Compound & Symmetry & Functional & Result \\
\hline
Cu$_{2}$ZnGeSe$_{2}$S$_{2}$ & Pmn2$_{1}$ & r2SCAN & Cu root mean square displacement (1D RMSD) at 0 K 0.052 angstrom; Zn root mean square displacement (1D RMSD) at 0 K 0.048 angstrom; Ge root mean square displacement (1D RMSD) at 0 K 0.040 angstrom; Se root mean square displacement (1D RMSD) at 0 K 0.041 angstrom; S root mean square displacement (1D RMSD) at 0 K 0.050 angstrom \\
ZnBeSe$_{2}$ & P$\bar{4}$m2 & r2SCAN & Zn root mean square displacement (1D RMSD) at 0 K 0.046 angstrom; Be root mean square displacement (1D RMSD) at 0 K 0.070 angstrom; Se root mean square displacement (1D RMSD) at 0 K 0.040 angstrom \\
Sr6GeO8 & Fm-3m & r2SCAN & Sr root mean square displacement (1D RMSD) at 0 K 0.040 angstrom; Ge root mean square displacement (1D RMSD) at 0 K 0.036 angstrom; O root mean square displacement (1D RMSD) at 0 K 0.058 angstrom \\
Rb$_{2}$LiAsO$_{4}$ & Cmc2$_{1}$ & r2SCAN & Rb root mean square displacement (1D RMSD) at 0 K 0.052 angstrom; Li root mean square displacement (1D RMSD) at 0 K 0.081 angstrom; As root mean square displacement (1D RMSD) at 0 K 0.040 angstrom; O root mean square displacement (1D RMSD) at 0 K 0.069 angstrom \\
Cu$_{9}$SbAs$_{2}$S$_{12}$ & I$\bar{4}$2m & r2SCAN & Cu root mean square displacement (1D RMSD) at 0 K 0.053 angstrom; Sb root mean square displacement (1D RMSD) at 0 K 0.037 angstrom; As root mean square displacement (1D RMSD) at 0 K 0.040 angstrom; S root mean square displacement (1D RMSD) at 0 K 0.051 angstrom \\
sulvanite Cu3VS4 & P-43m & r2SCAN & Cu root mean square displacement (1D RMSD) at 0 K 0.049 angstrom; V root mean square displacement (1D RMSD) at 0 K 0.039 angstrom; S root mean square displacement (1D RMSD) at 0 K 0.049 angstrom \\
Zr$_{3}$Ni$_{3}$Sb$_{4}$ & I$\bar{4}$3d & r2SCAN & Zr root mean square displacement (1D RMSD) at 0 K 0.038 angstrom; Ni root mean square displacement (1D RMSD) at 0 K 0.041 angstrom; Sb root mean square displacement (1D RMSD) at 0 K 0.034 angstrom \\
BaLa2Se4 & Pnma & r2SCAN+rVV10 & Ba root mean square displacement (1D RMSD) at 0 K 0.040 angstrom; La root mean square displacement (1D RMSD) at 0 K 0.037 angstrom; Se root mean square displacement (1D RMSD) at 0 K 0.045 angstrom \\
ZrSnO4 & I-4m2 & r2SCAN & Zr root mean square displacement (1D RMSD) at 0 K 0.032 angstrom; Sn root mean square displacement (1D RMSD) at 0 K 0.030 angstrom; O root mean square displacement (1D RMSD) at 0 K 0.057 angstrom \\
SrMgGe & P4/nmm & r2SCAN & Sr root mean square displacement (1D RMSD) at 0 K 0.046 angstrom; Mg root mean square displacement (1D RMSD) at 0 K 0.059 angstrom; Ge root mean square displacement (1D RMSD) at 0 K 0.044 angstrom \\
CaNi$_{3}$(CO$_{3}$)$_{4}$ & R32 & r2SCAN+U & Ca root mean square displacement (1D RMSD) at 0 K 0.050 angstrom; Ni root mean square displacement (1D RMSD) at 0 K 0.040 angstrom; C root mean square displacement (1D RMSD) at 0 K 0.050 angstrom; O root mean square displacement (1D RMSD) at 0 K 0.060 angstrom \\
CdIn2GeN4 & I-42m & r2SCAN & Cd root mean square displacement (1D RMSD) at 0 K 0.038 angstrom; In root mean square displacement (1D RMSD) at 0 K 0.034 angstrom; Ge root mean square displacement (1D RMSD) at 0 K 0.034 angstrom; N root mean square displacement (1D RMSD) at 0 K 0.052 angstrom \\
Ga-1212 Sr$_{2}$EuCu$_{2}$GaO$_{7}$ & - & r2SCAN & Sr root mean square displacement (1D RMSD) at 0 K 0.041 angstrom; Eu root mean square displacement (1D RMSD) at 0 K 0.031 angstrom; Cu root mean square displacement (1D RMSD) at 0 K 0.039 angstrom; Ga root mean square displacement (1D RMSD) at 0 K 0.038 angstrom; O root mean square displacement (1D RMSD) at 0 K 0.059 angstrom \\
Ti$_{3}$Se & Cmcm & r2SCAN & Ti root mean square displacement (1D RMSD) at 0 K 0.043 angstrom; Se root mean square displacement (1D RMSD) at 0 K 0.036 angstrom \\
TiSi$_{2}$O$_{6}$ & C2/c & r2SCAN & Ti root mean square displacement (1D RMSD) at 0 K 0.038 angstrom; Si root mean square displacement (1D RMSD) at 0 K 0.041 angstrom; O root mean square displacement (1D RMSD) at 0 K 0.056 angstrom \\
TmBi2O4I & P4/mmm & r2SCAN & Tm root mean square displacement (1D RMSD) at 0 K 0.032 angstrom; Bi root mean square displacement (1D RMSD) at 0 K 0.030 angstrom; O root mean square displacement (1D RMSD) at 0 K 0.056 angstrom; I root mean square displacement (1D RMSD) at 0 K 0.044 angstrom \\
Lu6UO12 & R-3 & r2SCAN & Lu root mean square displacement (1D RMSD) at 0 K 0.030 angstrom; U root mean square displacement (1D RMSD) at 0 K 0.024 angstrom; O root mean square displacement (1D RMSD) at 0 K 0.056 angstrom \\
AgCuCdSiTe4 & I-4 & r2SCAN+rVV10 & Ag root mean square displacement (1D RMSD) at 0 K 0.052 angstrom; Cu root mean square displacement (1D RMSD) at 0 K 0.054 angstrom; Cd root mean square displacement (1D RMSD) at 0 K 0.049 angstrom; Si root mean square displacement (1D RMSD) at 0 K 0.051 angstrom; Te root mean square displacement (1D RMSD) at 0 K 0.041 angstrom \\
K$_{2}$Co(H$_{2}$P$_{2}$O$_{7}$)$_{2}$·2H$_{2}$O & P$\bar{1}$ & r2SCAN+U & K root mean square displacement (1D RMSD) at 0 K 0.069 angstrom; Co root mean square displacement (1D RMSD) at 0 K 0.046 angstrom; H root mean square displacement (1D RMSD) at 0 K 0.130 angstrom; P root mean square displacement (1D RMSD) at 0 K 0.047 angstrom; O root mean square displacement (1D RMSD) at 0 K 0.067 angstrom \\
SrMgSbF & P4/nmm & r2SCAN & Sr root mean square displacement (1D RMSD) at 0 K 0.046 angstrom; Mg root mean square displacement (1D RMSD) at 0 K 0.059 angstrom; Sb root mean square displacement (1D RMSD) at 0 K 0.040 angstrom; F root mean square displacement (1D RMSD) at 0 K 0.066 angstrom \\
β-zirconium oxide phosphate & - & r2SCAN & Zr root mean square displacement (1D RMSD) at 0 K 0.032 angstrom; P root mean square displacement (1D RMSD) at 0 K 0.037 angstrom; O root mean square displacement (1D RMSD) at 0 K 0.060 angstrom \\
TaVO$_{5}$ & P2$_{1}$/c & r2SCAN & Ta root mean square displacement (1D RMSD) at 0 K 0.029 angstrom; V root mean square displacement (1D RMSD) at 0 K 0.036 angstrom; O root mean square displacement (1D RMSD) at 0 K 0.066 angstrom \\
Zr5Pb3Se & P63/mcm & r2SCAN & Zr root mean square displacement (1D RMSD) at 0 K 0.038 angstrom; Pb root mean square displacement (1D RMSD) at 0 K 0.031 angstrom; Se root mean square displacement (1D RMSD) at 0 K 0.039 angstrom \\
La$_{2}$MgNiO$_{6}$ & R$\bar{3}$ & r2SCAN+U & La root mean square displacement (1D RMSD) at 0 K 0.033 angstrom; Mg root mean square displacement (1D RMSD) at 0 K 0.046 angstrom; Ni root mean square displacement (1D RMSD) at 0 K 0.032 angstrom; O root mean square displacement (1D RMSD) at 0 K 0.058 angstrom \\
Sc$_{3}$AlO$_{6}$ & Cmc2$_{1}$ & r2SCAN & Sc root mean square displacement (1D RMSD) at 0 K 0.041 angstrom; Al root mean square displacement (1D RMSD) at 0 K 0.043 angstrom; O root mean square displacement (1D RMSD) at 0 K 0.053 angstrom \\
Ho(SeO$_{3}$)Cl & Pnma & r2SCAN & Ho root mean square displacement (1D RMSD) at 0 K 0.033 angstrom; Se root mean square displacement (1D RMSD) at 0 K 0.040 angstrom; Cl root mean square displacement (1D RMSD) at 0 K 0.065 angstrom; O root mean square displacement (1D RMSD) at 0 K 0.065 angstrom \\
PdSnF$_{6}$ & P$\bar{3}$1c & r2SCAN & Pd root mean square displacement (1D RMSD) at 0 K 0.038 angstrom; Sn root mean square displacement (1D RMSD) at 0 K 0.035 angstrom; F root mean square displacement (1D RMSD) at 0 K 0.066 angstrom \\
Ti3Ni4Bi2Sb2 & I-42m & r2SCAN & Ti root mean square displacement (1D RMSD) at 0 K 0.041 angstrom; Ni root mean square displacement (1D RMSD) at 0 K 0.040 angstrom; Bi root mean square displacement (1D RMSD) at 0 K 0.030 angstrom; Sb root mean square displacement (1D RMSD) at 0 K 0.033 angstrom \\
Cu$_{2}$BeSnTe$_{4}$ & I$\bar{4}$ & r2SCAN+rVV10 & Cu root mean square displacement (1D RMSD) at 0 K 0.051 angstrom; Be root mean square displacement (1D RMSD) at 0 K 0.072 angstrom; Sn root mean square displacement (1D RMSD) at 0 K 0.039 angstrom; Te root mean square displacement (1D RMSD) at 0 K 0.039 angstrom \\
LiAg$_{3}$O$_{2}$ & Ibam & r2SCAN & Li root mean square displacement (1D RMSD) at 0 K 0.085 angstrom; Ag root mean square displacement (1D RMSD) at 0 K 0.045 angstrom; O root mean square displacement (1D RMSD) at 0 K 0.060 angstrom \\
TiWO$_{4}$ & P2/m & r2SCAN+U & Ti root mean square displacement (1D RMSD) at 0 K 0.043 angstrom; W root mean square displacement (1D RMSD) at 0 K 0.027 angstrom; O root mean square displacement (1D RMSD) at 0 K 0.054 angstrom \\
Be2Si2AsP3 & C2 & r2SCAN & Be root mean square displacement (1D RMSD) at 0 K 0.066 angstrom; Si root mean square displacement (1D RMSD) at 0 K 0.046 angstrom; As root mean square displacement (1D RMSD) at 0 K 0.038 angstrom; P root mean square displacement (1D RMSD) at 0 K 0.046 angstrom \\